Computed values

r2SCAN+rVV10 run on C18H14ClNO2 (P21) finished: per-atom electron population of the occupied N(2p) states = 3.5, occupied N 2p band centre relative to the VBM = -2.98 eV, per-atom electron population of the occupied Cl(3p) states = 5.1, occupied Cl 3p band centre relative to the VBM = -3.03 eV
r2SCAN+U run on FeBa3Ge5O14 (C2) finished: per-atom electron population of the occupied Ba(5p) states = 5.9, occupied Ba 5p band centre relative to the VBM = -12.52 eV, per-atom electron population of the occupied Fe(3d) states = 6.2, occupied Fe 3d band centre relative to the VBM = -3.32 eV, per-atom electron population of the occupied Ge(4s) states = 0.5, occupied Ge 4s band centre relative to the VBM = -9.37 eV
r2SCAN meta-GGA run on Rh4VTi5 (P4/mmm) finished: per-atom electron population of the occupied Ti(3d) states = 2.8, occupied Ti 3d band center relative to the Fermi level = -2.47 eV, per-atom electron population of the occupied V(3d) states = 4.0, occupied V 3d band center relative to the Fermi level = -1.39 eV, per-atom electron population of the occupied Rh(4d) states = 8.3, occupied Rh 4d band center relative to the Fermi level = -3.61 eV
r2SCAN meta-GGA run on NbBiEu2O6 (C2/m) finished: per-atom electron population of the occupied Bi(6p) states = 1.3, occupied Bi 6p band centre relative to the VBM = -6.78 eV, per-atom electron population of the occupied Nb(4d) states = 2.5, occupied Nb 4d band centre relative to the VBM = -6.54 eV, per-atom electron population of the occupied O(2p) states = 4.8, occupied O 2p band centre relative to the VBM = -5.24 eV
r2SCAN+rVV10 run on AgAs2F12 (P-1) finished: per-atom electron population of the occupied Ag(4d) states = 9.3, occupied Ag 4d band centre relative to the VBM = -1.89 eV, per-atom electron population of the occupied As(4s) states = 0.6, occupied As 4s band centre relative to the VBM = -9.20 eV, per-atom electron population of the occupied As(4p) states = 0.9, occupied As 4p band centre relative to the VBM = -5.36 eV
r2SCAN meta-GGA run on ordered MgCuSb0.5As0.5 (Pm) finished: per-atom electron population of the occupied Cu(3d) states = 9.8, occupied Cu 3d band center relative to the Fermi level = -4.07 eV, per-atom electron population of the occupied Sb(5s) states = 1.7, occupied Sb 5s band center relative to the Fermi level = -10.37 eV, per-atom electron population of the occupied Sb(5p) states = 4.5, occupied Sb 5p band center relative to the Fermi level = -3.79 eV
r2SCAN+U run on BaFe(PO4)(OH) (P212121) finished: per-atom electron population of the occupied Ba(5p) states = 5.9, occupied Ba 5p band centre relative to the VBM = -11.78 eV, per-atom electron population of the occupied Fe(3d) states = 6.2, occupied Fe 3d band centre relative to the VBM = -3.17 eV, per-atom electron population of the occupied H(1s) states = 0.3, occupied H 1s band centre relative to the VBM = -7.07 eV
r2SCAN+rVV10 run on TeF6 (Pnma) finished: per-atom electron population of the occupied Te(5s) states = 0.7, occupied Te 5s band centre relative to the VBM = -8.24 eV, per-atom electron population of the occupied Te(5p) states = 1.0, occupied Te 5p band centre relative to the VBM = -4.25 eV, per-atom electron population of the occupied F(2p) states = 5.5, occupied F 2p band centre relative to the VBM = -1.46 eV